[ωB97X-D3(BJ)] gaseous Sn(OAc)2, name: bis(acetato)tin: shortest Sn-O distance (center to ligand) = 2.168 Å, longest Sn-O distance (center to ligand) = 2.328 Å, smallest O-Sn-O angle = 58 degrees, largest O-Sn-O angle = 125 degrees
[PBE0-D3(BJ)] gaseous [Sn(OMe)4]2: shortest Sn-O distance (centre to ligand) = 1.949 Å, longest Sn-O distance (centre to ligand) = 2.153 Å, intrinsic atomic orbital charge on the central Sn = 1.82 e, Bader charge on the central Sn = 2.53 e, distance between the two central atoms = 3.435 Å
[PBE0-D3(BJ)] gaseous [Sn(OMe)2]2: shortest Sn-O distance (centre to ligand) = 1.990 Å, longest Sn-O distance (centre to ligand) = 2.179 Å, intrinsic atomic orbital charge on the central Sn = 0.95 e, Bader charge on the central Sn = 1.38 e, distance between the two central atoms = 3.500 Å
[ωB97X-D3(BJ)] gaseous Sn(OH)4⁺, doublet, cation of: tetrahydroxotin: shortest Sn-O distance (center to ligand) = 1.893 Å, longest Sn-O distance (center to ligand) = 2.005 Å, smallest O-Sn-O angle = 68 degrees, largest O-Sn-O angle = 131 degrees
[ωB97X-D3(BJ)] gaseous Sn(OAc)⁻, triplet, rearranged, anion of: (acetato)tin: shortest Sn-O distance = 2.181 Å
[ωB97X-D3(BJ)] gaseous Sn(OH)4⁻, doublet, anion of: tetrahydroxotin: shortest Sn-O distance (center to ligand) = 2.022 Å, longest Sn-O distance (center to ligand) = 2.087 Å, smallest O-Sn-O angle = 89 degrees, largest O-Sn-O angle = 180 degrees